DFT results

Compound  System  Functional  Remark  γ_surf (mean of both faces) [J m⁻²]  E_rel (reference: bulk monoclinic P21/c) [meV per cation]  E_rel with respect to the lowest minimum located for this film [meV per cation]  abs. face-to-face vacuum-level offset [eV]
free-standing ZrO2 slab (parent phase: cubic Fm-3m, orientation: (111), cation layers: 2)  bare, held to its symmetry  r2SCAN+rVV10  not checked against measurements; keeps its phase only while its symmetry is held  1.23  995.2  3  0.00